formula, symmetry, case, theory, remark, result, experimental value
orthorhombic Zr3GaN, Cmcm, "C(N) center, 1 in every 6 substituted", r²SCAN, -, cell length a 3.398 angstrom; cell length b 11.44 angstrom; c-axis lattice parameter 8.885 angstrom; mean dopant-site bond length (CN = 6) 2.296 angstrom; relative variation of the volume per atom 0.626 %, -
monoclinic Fe5Pt4Pd, P2/m, "Al(Fe) center (next to 4 Fe, 2 Pd and 6 Pt), 1 in every 20 substituted", HISS, doubtful: the cell isn't fully relaxed, N(E) within ~0.4 eV of EF 0.170 states/eV per atom; spin polarization near the Fermi level -18.73 %; net spin magnetisation per cell 71 μ_B; maximum local spin moment 3.573 μ_B, -
Mg4AgIn5, -, "(110) surface slab, thickness ≈ 9 Å, Ga substituted for the outermost In", GGA-PBEsol, -, N(E) within ~0.2 eV of EF 0.535 states/eV per atom, -
tetragonal PtCu4, I4/m, "(001) surface plane, 3.7 Å thick layer", r²SCAN, -, specific surface energy 1.8 J m-2, -
tetragonal antiperovskite Li2HOCl, -, -, r2SCAN+rVV10, -, electron effective mass 0.51 m0, -
tetragonal Zr2Ir, I4/mcm, -, PET-OMat-S (machine-learned potential), -, V/N 20 Å^3/atom, -
Ga2TeSe, P63mc, "sheet, 3 layers", HSE06+D3, -, energy of cleavage 0.2 J m-2, -
Rb2SrZn2Se2S2, Cm, -, MACE-MPA-0 (machine-learned potential), -, Voigt–Reuss–Hill shear modulus 12.88 GPa; modulus of elasticity (Hill average) 32.77 GPa; frequency of the highest optical mode at Γ in the computed cell 271.0 1/cm; mixing energy relative to Rb2SrZn2S4 and Rb2SrZn2Se4 in the C2/m structure 5.143 meV/atom; Hill-averaged Poisson ratio 0.272; polycrystalline P-wave velocity 3.256 km/s, -
α-Ga2O3, R-3c, "Co substituting for Ga, 1 in 16", HSE06, -, calculated widest DOS gap near the Fermi level EF 4.684 eV; calculated HOMO-LUMO energy gap ΔEHL 4.684 eV, "undoped Ga2O3 (α, corundum, R-3c): band gap 5.1 eV"
KAgReCl6, P312, -, r2SCANh, -, maximum local spin moment 2.567 μ_B, -
triclinic PbCdSn2Se4, P-1, "neutral V(Se) center (next to 1 Cd, 2 Pb and 3 Sn), supercell of 32 atoms", HSE06, -, calculated widest DOS gap near the Fermi level EF 0.848 eV; calculated HOMO-LUMO energy gap ΔEHL 0.848 eV, -
orthorhombic RbNa2AuO2, Pnnm, "Pb(Na) center, 1 in every 16 substituted", GGA-PBEsol, -, net spin magnetisation per cell 1 μ_B; maximum local spin moment 0.104 μ_B, -